Crystal	Case	Functional	Remark	Gibbs energy rise at 25 °C (between the two points that set ωB97M-V's barrier) [kJ/mol]
the aqueous cleavage of the Si-H bond of Si(SiH3)3-H (a cluster model of silicon) by water (helped by NH3)	3 further explicit waters, etchant at 1 mol/L, associative path	B3LYP-D4/C-PCM	this method missed its lab check	114.7
the aqueous cleavage of the Ge-H bond of GeH(GeH3)2-H (a cluster model of germanium) by HF with HCl	3 further explicit waters, etchant at 1 mol/L, its parts already together, direct path with no adduct	B3LYP-D4/C-PCM	this method missed its lab check; ωB97M-V's barriers for Ge and SiGe are far above those from measured etch rates	115.3
the aqueous cleavage of the Si-C bond of Si(OSiH3)(OH)2-CH3 (a cluster model of a low-k organosilicate) by acid hydrolysis with H3O⁺	3 further explicit waters, etchant at 1 mol/L, dissociative path	B3LYP-D4/C-PCM	this method missed its lab check; probably too high, as the hydronium must stay beside the bond	172.6
aqueous SiF3-OSi(OH)2F + OH⁻ reaction (Si–O cleavage, SiO2 cluster model)	1 M etchant, 3 more waters treated explicitly, associative channel	B3LYP-D4/C-PCM	this method missed its lab check	74.4
oxidation of the Si–Ge bond in the SiGe cluster model SiH2(OH)-GeH3 by H2O2 in aqueous solution	with 3 extra water molecules treated explicitly, 1 mol L⁻¹ etchant, oxidation via a multistep mechanism	B3LYP-D4/C-PCM	this method missed its lab check; ωB97M-V's barriers for Ge and SiGe are far above those from measured etch rates	76.2
the aqueous cleavage of the Ge-Ge bond of GeH(OH)2-GeH3 (a cluster model of germanium) by water	3 further explicit waters, in pure water, direct path with no adduct	B3LYP-D4/C-PCM	this method missed its lab check; ωB97M-V's barriers for Ge and SiGe are far above those from measured etch rates	143.9
aqueous cleavage of the Si-N bond of SiF3-N(SiH3)2 (a cluster model of silicon nitride) by water (helped by NH4⁺)	1 M etchant, 3 more waters treated explicitly, associative channel	B3LYP-D4/C-PCM	this method missed its lab check; ωB97M-V's Si-N barriers are far below those from measured etch rates	39.1
Ga(OH)2(H2O)-OSi(OH)3 + HF2⁻ reaction in water (Ga–O bond breaking, Ga silicate cluster model)	explicit solvation by 3 further H2O, 1 mol dm⁻³ etchant, mechanism in which the metal first coordinates the new ligand	B3LYP-D4/C-PCM	this method missed its lab check; the metal has fewer neighbors than in many solids, so may react far more easily than its film; the metal may hold too few waters; ωB97M-V's barriers on metals are below measured ones; forms with a further bridge, which can be much lower, were left out	29.7
the aqueous cleavage of the Zr-N bond of ZrF3-NHZr(OH)3 (a cluster model of the oxidised surface of a nitride of Zr) by water	3 further explicit waters, in pure water, hydrolysis	B3LYP-D4/C-PCM	this method missed its lab check; the metal has fewer neighbors than in many solids, so may react far more easily than its film; the metal may hold too few waters; ωB97M-V's barriers on metals are below measured ones; forms with a further bridge, which can be much lower, were left out	63.2
cleavage of the Si–N bond of the silicon nitride cluster model Si(NH2)(OH)2-NHSiH3 by HF in aqueous solution	1 M etchant, 3 more waters treated explicitly, associative channel	B3LYP-D4/C-PCM	this method missed its lab check; probably overstates the barrier, as another protonated group would leave first; ωB97M-V's Si-N barriers are far below those from measured etch rates	54.4
aqueous oxidation of the Si-Si bond of SiH-Si at a corner of a ten-atom cage cut from silicon and capped with H, as on a (111) face (a cluster model of silicon) by peracetic acid	oxidation by a one-step mechanism, 1 mol dm⁻³ etchant, 3 explicit water molecules added	B3LYP-D4/C-PCM	this method missed its lab check	114.0
cleavage of the Si–N bond of the silicon nitride cluster model Si(NH2)(OH)2-N(SiH3)2 by HF in aqueous solution	1 M etchant, 3 more waters treated explicitly, associative channel	B3LYP-D4/C-PCM	this method missed its lab check; probably overstates the barrier, as another protonated group would leave first; a lower path may exist; ωB97M-V's Si-N barriers are far below those from measured etch rates	70.1
the aqueous cleavage of the Si-Si bond of SiH2(OH)-SiH3 (a cluster model of silicon) by HF	3 further explicit waters, etchant at 1 mol/L, associative path	B3LYP-D4/C-PCM	this method missed its lab check	99.1
reaction of Si(NH2)(OH)2-N(SiH3)2 (SiN cluster model) with liquid water to break the Si-N bond	associative reaction in pure water with 3 more waters included explicitly	B3LYP-D4/C-PCM	this method missed its lab check; ωB97M-V's Si-N barriers are far below those from measured etch rates	65.0
the aqueous cleavage of the Ge-Ge bond of Ge(GeH3)(OH)2-GeH3 (a cluster model of germanium) by water (helped by F⁻)	3 further explicit waters, etchant at 1 mol/L, direct path with no adduct	B3LYP-D4/C-PCM	this method missed its lab check; ωB97M-V's barriers for Ge and SiGe are far above those from measured etch rates	117.7
the aqueous cleavage of the Si-O bond of Si(OSiH3)2(OH)-OSiH3 (a cluster model of SiO2) by water (helped by ethylenediamine)	3 further explicit waters, etchant at 1 mol/L, associative path	B3LYP-D4/C-PCM	this method missed its lab check	48.6